With PBEsol+DMFT, we obtain for a (101̄1) slab of Mn₃Ge (P6₃/mmc, no. 194) (t_film = 6.0 Å) a largest lasting moment of a d shell in the paramagnet of 3.266 μB and a largest instantaneous moment of a d shell of 3.478 μB.

With PBEsol+DMFT, we obtain for P substituting for S (site 1 of 8) in Hf2ZrNbS8 (P3m1) (1 in 24) a largest lasting moment of a d shell in the paramagnet of 0.286 μB and a largest instantaneous moment of a d shell of 1.690 μB.

Calculations on a (110) slab of Mn₂NbZr (P4/mmm, no. 123) (t_film = 8.7 Å) with PBEsol+DMFT yield a largest lasting moment of a d shell in the paramagnet of 1.469 μB, a largest instantaneous moment of a d shell of 2.450 μB and a mass enhancement of the quasiparticles of 2.056.

Calculations on a neutral vacancy on the Si sublattice in AuV₆Si (Pm3̄, no. 200) (32-site supercell) with PBEsol+DMFT yield a largest lasting moment of a d shell in the paramagnet of 0.377 μB and a largest instantaneous moment of a d shell of 1.952 μB.

With PBEsol+DMFT, we obtain for Ni₅Pd₄Co₂ (C2/m, no. 12) a largest lasting moment of a d shell in the paramagnet of 1.660 μB, a largest instantaneous moment of a d shell of 1.906 μB and a mass enhancement of the quasiparticles of 3.826.

With PBEsol+DMFT, we obtain for an Al dopant on a Hg site in NiHg₂TeO₆ (R3̄, no. 148) (1/8 substitution) (remark: not the ground state) a largest lasting moment of a d shell in the paramagnet of 1.880 μB and a largest instantaneous moment of a d shell of 1.916 μB.

Calculations on a neutral vacancy on the Fe sublattice in Al₂Co₃Fe (P4/mmm, no. 123) (24-site supercell) with PBEsol+DMFT yield a largest lasting moment of a d shell in the paramagnet of 2.501 μB and a largest instantaneous moment of a d shell of 2.734 μB.

Calculations on Pt₂Co (I4₁/amd, no. 141) with PBEsol+DMFT yield a largest lasting moment of a d shell in the paramagnet of 1.638 μB, a largest instantaneous moment of a d shell of 1.941 μB and a mass enhancement of the quasiparticles of 3.489.

With PBEsol+DMFT, we obtain for NbTaPbBaO₆ (I4/mmm, no. 139) a largest lasting moment of a d shell in the paramagnet of 0.384 μB, a largest instantaneous moment of a d shell of 1.572 μB and a mass enhancement of the quasiparticles of 1.278.

Calculations on an Au dopant on a Pt site (site 2 of 4) in Ni₈Pt₄Fe₃Mn (Pmm2, no. 25) (25% Au substitution) with PBEsol+DMFT yield a largest lasting moment of a d shell in the paramagnet of 3.578 μB and a largest instantaneous moment of a d shell of 3.733 μB.

Calculations on ZnTaTi₂ (P4/mmm, no. 123) with PBEsol+DMFT yield a largest lasting moment of a d shell in the paramagnet of 0.220 μB, a largest instantaneous moment of a d shell of 1.674 μB and a mass enhancement of the quasiparticles of 1.148.

With PBEsol+DMFT, we obtain for AlCo₂Ta (Fm3̄m, no. 225) a largest lasting moment of a d shell in the paramagnet of 0.496 μB and a largest instantaneous moment of a d shell of 1.457 μB.

Calculations on a (100) film of Ni₅Rh₄ (thickness ≈ 8 Å, indexed as {110} in the underlying cubic cell, Pt substituted for the outermost Ni) with PBEsol+DMFT yield a largest lasting moment of a d shell in the paramagnet of 0.340 μB, a largest instantaneous moment of a d shell of 1.300 μB and a mass enhancement of the quasiparticles of 1.609.

With PBEsol+DMFT, we obtain for GaNiTi₄N₂ (P6̄m2, no. 187) a largest lasting moment of a d shell in the paramagnet of 0.120 μB and a largest instantaneous moment of a d shell of 1.550 μB.

Calculations on Ni₃Pt₄CoFe (Cm, no. 8) with PBEsol+DMFT yield a largest lasting moment of a d shell in the paramagnet of 2.687 μB and a largest instantaneous moment of a d shell of 2.885 μB.

Calculations on AlFe₃ (Fm3̄m, no. 225) with PBEsol+DMFT yield a largest lasting moment of a d shell in the paramagnet of 2.209 μB and a largest instantaneous moment of a d shell of 2.537 μB.